Calculated properties

monoclinic HfO₂(1̄11) fluorinated to 18.3 F atoms/nm², surface Hf atom (bonded to 4 F and 4 O; 2.2 Å below the adsorbate-free surface's top heavy atom) beside intact adsorbed CF3COOH, coverage = 0.76/nm2 | HSE06 ΔSCF on r2SCAN+rVV10 geometries (remark: its lab check passed, but had no case like this; the surface is metastable, as it has a lower form; its calibration, in a metal, may not carry over; a bond of the surface opens; less sure for a transition metal in a compound) | BE(Hf 4f7/2) relative to E_vac of the surface prior to adsorption (single-line experimental calibration) 24.89 eV
amorphous ternary oxide containing indium and gallium in a mole ratio of 1 to 5, O atom (of a hydroxyl; neighbours Ga at 1.88 Å (which has 4 O), Ga at 1.89 Å (5 O); H at 1.043 Å; 1.04 Å from the defect) at interstitial H (charge +1; as a hydroxyl; nearest metals Ga at 2.3 Å, Ga at 2.6 Å, Ga at 2.8 Å, Ga at 2.8 Å and Ga at 2.8 Å) | HSE06 ΔSCF on r2SCAN geometries (remark: a learned potential made the glass; without the cell's charged background, about 0.2 eV higher per unit of positive charge) | XPS chemical shift ΔEb of the O 1s level relative to its mean in the defect-free film 1.49 eV
amorphous In-Ga-Zn oxide (In:Ga:Zn = 1:1:2), O atom (bonded to 1 Ga and 2 Zn; 2.41 Å from the defect) at interstitial H (charge -1; as H on metal; nearest metals Ga at 1.7 Å, Zn at 1.8 Å, Zn at 2.3 Å, Ga at 2.4 Å and Ga at 3.5 Å) | r²SCAN (remark: such values missed their lab check; a learned potential made the glass; usually not the lowest form at this charge) | ¹⁷O quadrupole coupling C_Q (eQV_zz/h) 3.42 MHz | quadrupolar asymmetry 0.80
a single Au adatom at a close-packed step of Al(100) | PBEsol | energy at the lower step edge relative to the terrace -0.209 eV
pristine Mo(110), band of the symmetric stretch of H bonded to Mo and Si (mixed with the antisymmetric stretch of H bonded to Mo and Si; 4 modes per cell) at the reacting site after the step Si2H6 → SiH3* + SiH3*, 1.1 nm² supercell | r2SCAN+rVV10 (remark: not checked against measurements; the product may have lower forms) | surface-normal component of the infrared intensity per cell 34 km/mol
intermediate species in the vapor-phase ligand exchange of WHF₅ with BH₃ producing WH₂F₄ and BH₂F, S = 0, new bonds formed and old bonds not yet broken | PW6B95-D3(BJ)//ωB97X-D3(BJ) (remark: not checked against measurements) | H_rel (298 K, separated reactants as zero) -112.5 kJ/mol
monoclinic ZrO2 in P21/c, Cl on O's site next to N on O's site, charge -1, spin 1/2, on the O site with 4 Zr at a mean 2.21 Å and the O site with 3 Zr at a mean 2.09 Å, about C1 symmetry, nucleus: Zr with 6 O at 2.10 to 2.28 Å and 1 Cl at 2.42 Å, with the most spin | r2SCAN on HSE06 geometries (remark: not checked against measurements) | CQ(⁹¹Zr) -22.0 MHz
free monolayer of h-BN, one impact of a neutral 50 eV Ar atom, incident at 30° from the normal, on a line that passes 1.01 Å from N at the top and 0.24 Å from B at the top, slab at 0 K, at the moment of the greatest force on the projectile | r2SCAN molecular dynamics (remark: one trajectory, not a mean) | total force on the impinging particle 43.5 eV/Å | distance between the projectile and the nearest B atom 1.31 Å | vertical distance of the projectile below the host's top atom (negative above it) -0.92 Å | projectile kinetic energy 17.69 eV
wurtzite Al₀.₆₇Sc₀.₃₃N(0001) film sandwiched between two W(110) electrodes under short-circuit boundary conditions, 8 cation planes thick, ordered alloy with zigzag chains of the rarer cation, bcc W strained to fit the film, abrupt single-domain model, with 1/3 N added for each outermost cation at its top interface, polarized toward the top interface, at the interface that the polarization points toward | r2SCAN+rVV10 (remark: not checked against measurements) | distance between the film's outermost cation plane and the first electrode plane 2.91 Å | out-of-plane buckling of the electrode's atomic layer adjacent to the film 0.27 Å | net charge of the nearer electrode half by Bader partitioning, normalised to interface area 1.28 e/nm² | ⟨q_Bader⟩ of the film's outermost N atoms -2.05 e | maximum height of the film's N atoms above its outermost cation plane 1.74 Å
bare TiN(100) surface, C atom (bonded to 3 H and C; one of 2 alike) of intact adsorbed iPrOH, coverage = 0.86/nm2 | r2SCAN ΔSCF on r2SCAN+rVV10 geometries (remark: not checked against measurements; the hole is probably overscreened in this small cell) | core-level C 1s binding-energy shift (relative to C bonded to 3 H and C in gaseous iPrOH, a mean over 2 such atoms, after adding the adsorbate-free surface's work function) -1.51 eV | final-state (screening) part of the C 1s shift (relative to C bonded to 3 H and C in gaseous iPrOH, a mean over 2 such atoms, after adding the adsorbate-free surface's work function) -1.96 eV
amorphous In-Ga-Zn oxide (In:Ga:Zn = 3:2:1), Ga atom (bonded to 6 O; 3.74 Å from the defect) at an O vacancy holding one H (charge -1; as H on metal; the missing O was bonded to 2 In, 1 Ga and 1 Zn; nearest metals Ga at 1.9 Å, Zn at 2.1 Å, In at 2.2 Å, In at 2.4 Å and In at 3.6 Å) | LAK on r2SCAN geometries (remark: such values missed their lab check; a learned potential made the glass; it may ionize in a larger cell; metals trap two of the electrons, and in HSE06 such forms are almost never as stable as charge +1) | quadrupole interaction constant C_Q of the ⁷¹Ga nucleus 14.8 MHz
the aqueous cleavage of the Ti-N bond of Ti(OH)3-NHTi(OH)3 (a cluster model of the oxidised surface of a nitride of Ti) by HCl, 3 further explicit waters, etchant at 1 mol/L, its parts already together, a path on which the metal first binds the new group | ωB97M-V/SMD//B3LYP-D4 (remark: this method missed its lab check; rough, as its top isn't a saddle; the metal has fewer neighbors than in many solids, so may react far more easily than its film; the metal may hold too few waters; ωB97M-V's barriers on metals are below measured ones; forms with a further bridge, which can be much lower, were left out) | gas-phase electronic energy term in the Gibbs free energy barrier ΔG‡ at 25 °C 40.9 kJ/mol | implicit solvation term in ΔG‡ (25 °C) -5.0 kJ/mol | contribution of the zero-point energy change to the free energy of activation at 25 °C -9.8 kJ/mol | thermal enthalpy contribution to the Gibbs free energy of activation at 25 °C 1.0 kJ/mol | entropic contribution (−TΔS‡) to the Gibbs free energy of activation at 25 °C -2.1 kJ/mol
interstitial O near the orthorhombic Hf₀.₅Zr₀.₅O₂(100)/amorphous SiO₂ interface, on the a-SiO₂ side, 1.0 Å from interface 2, bonds: 1 O at charge +2, 1 Hf and 1 Si at charge -2 | HSE06 (remark: one site in one model; the defect moves or rebonds away from this site; its depth differs with its charge) | net magnetic moment (spin only) in charge state -1 1 μB | shortest bond distance from the O atom, to a neighbouring Si, charge state -1 1.569 Å | partial charge of the oxygen atom from intrinsic atomic orbitals, charge state -1 -0.87 e | maximum Hirshfeld spin moment on a single atom (O), charge state -1 0.50 μB
aqueous conversion of [Bi(NH2OH)(OH)(H2O)6]²⁺ (distorted dodecahedral, singlet, ligand bound by 1 amine N, protonated at O on N) to [Bi(NH2OH)(OH)(H2O)5]²⁺ (pentagonal bipyramidal, singlet, ligand bound by 1 O on N, protonated at amine N), balanced by liquid water; ligand, in any protonation state: hydroxylamine | r2SCAN-D4/SMD//B3LYP-D4 with no outer waters (remark: not checked against measurements) | standard Gibbs energy change (ΔG°, 25 °C) -18.7 kJ/mol
monoclinic Hf₀.₇₅Zr₀.₂₅O₂, space group P21/c, with Si substituted on 6.25% of the cation sublattice, zero external stress, random alloy modelled by one Hf₂₃Zr₇Si₂O₆₄ SQS | r2SCAN+rVV10 | monoclinic angle β 99.5 degrees | average volume per cation 34.32 Å³
reaction Ru(C6H6)(chd)* + O* → Ru(chd)* + cyclo[CH(O)CHCHCHCHCH]* on Ru(0001) precovered with 7.5 O per nm², 1.59 nm² cell, chd: 1,3-cyclohexadiene | harmonic transition-state theory on optB88-vdW//rev-vdW-DF2 (remark: the same calculation in rev-vdW-DF2 missed its lab check on clean surfaces' barriers; the path may rise further; only an estimate, as no saddle converged; may be too fast, as any rise to the separated fragments isn't counted) | 200 °C forward rate constant per site at unit coverages, log10(k/s⁻¹) 3.0 | 300 °C forward rate constant per site at unit coverages, log10(k/s⁻¹) 4.6 | 400 °C forward rate constant per site at unit coverages, log10(k/s⁻¹) 5.6
C-type yttrium(III) oxide, Sb_{Y} defect, S = 1/2 center of charge -3 and roughly C2 symmetry, on the Y site coordinated by 6 O at 2.28 Å on average | DD-PBE0 on HSE06 geometries (remark: this charge is never the stable one) | total spin population on the O atoms 0.37 electrons | total spin population on the Sb atoms 0.51 electrons | total spin population on the Y atoms 0.12 electrons
InN(0001)-(2×2) with N_ad atoms on an otherwise H-covered surface, reaction C2H5* + H* → C2H6(g) (recombinative desorption) at an adatom and the nearest rest atom (N-C2H5 and In-H), surface cell area 1.30 nm² | transition-state theory on rev-vdW-DF2//r2SCAN+rVV10 (remark: r2SCAN+rVV10 missed its lab check on barriers) | log₁₀ of the first-order rate constant for barrier crossing at 400 °C, in s⁻¹ -12.5 | log₁₀ of the first-order rate constant for barrier crossing at 550 °C, in s⁻¹ -7.6 | log₁₀ of the first-order rate constant for barrier crossing at 700 °C, in s⁻¹ -4.2
reaction Ni(Me-amd)2(g) + 2 SiH2I2(g) → NiSi(s) + 2 CH3NC(CH3)NCH2(g) + SiI4(g) + 3 H2(g), Me-amd: N,N'-dimethylacetamidinate | ωB97M(2) with measured sublimation enthalpies and rev-vdW-DF2's formation energy of the solid (remark: the same calculation in ωB97M-V missed its lab check) | ΔHr at 298 K 1.11 eV
W (tungsten) in Pm3̄n, cubic, interstitial Zn diffusion | RPBE on r2SCAN geometries (remark: not checked against measurements; activation energies built on it missed their lab check) | migration barrier in all three dimensions 0.32 eV
amorphous ternary oxide containing indium and gallium in a mole ratio of 1 to 1, O atom (of a hydroxyl; neighbours Ga at 1.99 Å (which has 5 O), In at 2.29 Å (6 O); H at 0.971 Å; 0.97 Å from the defect) at interstitial H (charge -1; as a hydroxyl; nearest metals Ga at 2.4 Å, In at 2.5 Å, In at 2.6 Å, Ga at 3.1 Å and In at 3.2 Å) | r²SCAN (remark: not checked against measurements; a learned potential made the glass; metals trap two of the electrons, and in HSE06 such forms are almost never as stable as charge +1; includes a lasting rearrangement of the glass; without the cell's charged background, about 0.2 eV higher per unit of positive charge; with the core hole its sign may differ) | initial-state O 1s core-level binding energy shift relative to the O average in the defect-free film 0.11 eV | initial-state O 1s core-level binding energy shift relative to the same atom in the defect-free structure 0.41 eV
bilayer of GaSe-type Ga2SSe (S-Ga-Ga-Se from the bottom) on SnS2 sliding from AbC AbbA to AbC BccB stacking, bottom-up stacking notation, uppercase anions, strained into a commensurate 1×1 cell | r2SCAN+rVV10 (remark: not checked against measurements) | interlayer binding energy (in AbC BccB stacking) 15.28 meV/Å² | activation energy for interlayer sliding from AbC BccB stacking 15.68 meV per unit cell | sliding barrier per area (out of AbC BccB stacking) 1.352 meV/Å² | sliding barrier out of AbC AbbA stacking 14.84 meV per unit cell
dissociation of adsorbed SiH₂I₂ into SiHI₂* and H* on Si-terminated WSi₂(112) (tetragonal phase) bearing 4.8 CH₃ per nm², 1.24 nm² surface supercell | r2SCAN+rVV10//rev-vdW-DF2 (remark: not checked against measurements; the surface itself rearranges; the layer rearranges into a higher form than its reference, and a lower one may exist) | surface reaction energy ΔE, each adsorbate in its own cell -0.32 eV
amorphous Ga-Zn oxide (Ga:Zn = 1:5), O atom (bonded to 4 Zn; 1.68 Å from the defect) at interstitial H (charge +1; as a hydroxyl; nearest metals Zn at 2.3 Å, Zn at 2.4 Å, Zn at 2.4 Å, Ga at 2.6 Å and Zn at 3.1 Å) | LAK on r2SCAN geometries (remark: such values missed their lab check; a learned potential made the glass; includes a lasting rearrangement of the glass) | ¹⁷O quadrupole coupling C_Q (eQV_zz/h) 3.11 MHz
amorphous HfO2 on amorphous In3GaZn2O8, Zn atom (bonded to 5 O at 1.89 to 2.25 Å; 3.0 Å from the defect's centre; 1.1 Å into the amorphous In3GaZn2O8 from the interface) at an O vacancy with added NH (charge +6; 0.7 Å into the amorphous In3GaZn2O8 from the interface) in a stack | HSE06 (remark: one small model of the interface; includes a wider rearrangement of the stack; atoms move off their sites; the passivant doesn't stay bonded at the defect; a lower structure may be missing) | IAO partial charge on Zn in the ground state 1.52 e
NH₂/H-terminated AlN(101̄0) (one NH₂ on each top-layer Al, one H on each top-layer N), N atom (in H7N3Ta; bonded to 3 H and Ta) of the adsorbed product of the step N-H* + N-Ta(NH2)4* → (N)2Ta(NH2)3* + NH3 (earlier: TaCl5 binds at N-H and loses Cl as HCl, then NH3 replaces the grafted group's Cl with NH2, releasing HCl (four times)), coverage = 1.08/nm2 | r2SCAN+rVV10 (remark: one NH2 had gained or lost an atom beforehand, which the equation doesn't show; the product may have lower forms) | bond distance R(N–H) 1.01 Å | bond distance R(N–Ta) 2.59 Å | vertical position with respect to the top non-H surface atom prior to adsorption 2.8 Å
gaseous VI, name: vanadium monoiodide | binary-encounter-Bethe (BEB) theory on G0W0 levels//ωB97X-D3(BJ) (remark: not checked against measurements) | total ionisation cross section σ_ion for 50 eV electrons 10.7 Å² | total ionisation cross section σ_ion for 70 eV electrons 10.7 Å² | total ionisation cross section σ_ion for 100 eV electrons 9.99 Å² | total ionisation cross section σ_ion for 200 eV electrons 7.65 Å² | total ionisation cross section σ_ion for 500 eV electrons 4.43 Å² | total ionisation cross section σ_ion for 1000 eV electrons 2.67 Å²
thermal ALD of CoSi2 on Co/Si-terminated CoSi2(110) from Co(EtCp)2, then Si2Cl6, then H2, doses: 10 Pa for 2 s then 100 Pa for 10 s then 100 Pa for 10 s, with 5 s purges | a mean-field microkinetic model on RPBE//rev-vdW-DF2 (worse than guessing on published processes) (remark: this model missed its lab check; growth from the precursor alone may be false; the model has no sink for the precursor's carbon, so any that stays limits growth; no growth of CoSi2; that may be false, as this functional puts deposition too far uphill) | net growth per cycle (GPC) of Co at 100 °C 0.00 atoms/nm² | net growth per cycle (GPC) of Si at 100 °C 0.00 atoms/nm² | net growth per cycle (GPC) of Co at 200 °C 0.00 atoms/nm² | net growth per cycle (GPC) of Si at 200 °C 0.00 atoms/nm² | net growth per cycle (GPC) of Co at 300 °C 0.00 atoms/nm² | net growth per cycle (GPC) of Si at 300 °C 0.00 atoms/nm²
amorphous In-Ga-Zn oxide (In:Ga:Zn = 3:1:2), Zn atom (bonded to 4 O; 2.95 Å from the defect) at an O vacancy (charge +2; the missing O was bonded to 2 In and 1 Zn; nearest metals Zn at 2.2 Å, In at 2.6 Å, In at 2.6 Å, Zn at 2.9 Å and In at 3.1 Å) | LAK on r2SCAN geometries (remark: such values missed their lab check; a learned potential made the glass) | ⁶⁷Zn quadrupolar coupling constant C_Q 20.3 MHz
AlSb (aluminum antimonide) in F4̄3m, cubic, (110) cleavage, both surfaces Al–Sb terminated, initial interplanar distance 2.18 Å at the cleavage plane | HSE06 on r2SCAN geometries (remark: not checked against measurements) | relaxed cleavage energy (sum over both faces, 1×1 cell) 1.252 J m⁻²
Co at the Σ9 (221)[1-10] symmetric tilt grain boundary in fcc Ir, substituting for Ir, 2.25 solute atoms per nm² | LDA | cobalt solute magnetic moment 1.35 μB
a-SiO₂ surface, F surface density 4.1 nm⁻², ligand transfer F* + GaCl3 → Cl* + GaFCl2, which hands Cl to a top Si atom (originally bonded to 3 O and 1 F), surface unit cell of 1.45 nm² | r2SCAN+rVV10 (remark: one patch of a glass that a learned potential made; the surface is metastable, as it has a lower form) | length of the newly formed Cl-Si bond in the product 2.01 Å